rVV10 predicts that InGaSeTe [P3m1] (remark: doubtful: it relaxed to a cell whose proportions differ from the given one's by over 8%) has a B0 of 28 GPa.
PET-OMat-S (machine-learned potential) gives Sc4NS [C2/m] a B0 of 75 GPa.
GGA-PBEsol predicts that AgZn4 [I4/mmm] has a B0 of 96 GPa.
MACE-MPA-0+D3(BJ) (machine-learned potential) predicts that Ca4Bi2AsPO12 [Cm] has a B0 of 72 GPa.
HSE gives Cm3CdO4 [Pm-3m] (remark: not the ground state) a B0 of 124 GPa.
MACE-MPA-0 (machine-learned potential) gives RhAl2 [Fm-3m] a B0 of 118 GPa.
GGA-PBEsol gives Pt3S2Se2Te2 [C2/m] a B0 of 47 GPa.
MACE-MPA-0 (machine-learned potential) predicts that FeCoNi3Pt3 [C2/m] has a B0 of 222 GPa.
PET-OMat-S (machine-learned potential) predicts that Rb2LiDyBr6 [P4/mmm] has a B0 of 16 GPa.
r²SCAN predicts that CsRb2K2LiBi2 [R-3m] has a B0 of 12 GPa.
GGA-PBEsol predicts that SrCaZnAs2 [Cmc2_1] has a B0 of 49 GPa.
GGA-PBEsol gives Ti2VSi6 [C222] a B0 of 165 GPa.
PET-OMat-S (machine-learned potential) gives Cd4ZnS4Te [Imm2] a B0 of 51 GPa.
PET-OMat-S (machine-learned potential) predicts that Co4PtNi4 [I4/mmm] has a B0 of 192 GPa.
GGA-PBEsol predicts that Sc4WRu5 [P4/mmm] has a B0 of 176 GPa.
GGA-PBEsol gives FeTi2Si2 [C2/m] a B0 of 174 GPa.
r²SCAN gives Ti3IrCo2 [P-3m1] a B0 of 188 GPa.
GGA-PBEsol gives SrLaAsS [R3m] a B0 of 58 GPa.
SevenNet-l3i5+D3(BJ) (machine-learned potential) predicts that AlMg2SbO6 [R3] has a B0 of 182 GPa.
PET-OMat-S (machine-learned potential) gives BeHg4Se5 [I-4] a B0 of 46 GPa.
GGA-PBEsol predicts that CsSrBi [P4/nmm] has a B0 of 15 GPa.
GGA-PBEsol predicts that RhPt2Zn [I4/mmm] has a B0 of 241 GPa.
GGA-PBEsol predicts that Na2AgI3 [C2/m] has a B0 of 24 GPa.
PET-MAD-S 1.6 (machine-learned potential) predicts that NaLi3Cu2As2 [Pm] has a B0 of 38 GPa.